DFT results

Co(CO)$_{3}$(NO)* dissociation into Co(CO)$_{3}$* and NO* on the Co/Si-terminated CoSi$_{2}$(110) surface | rev-vdW-DF2 (remark: the saddle has no imaginary mode on a rigid slab; it probably has a faster way to split) | Co-O distance in the transition state (breaking bond): 2.60 Å | net Bader charge on the adsorbate in the transition state: -1.83 e | zero-point correction to the forward barrier: -0.01 eV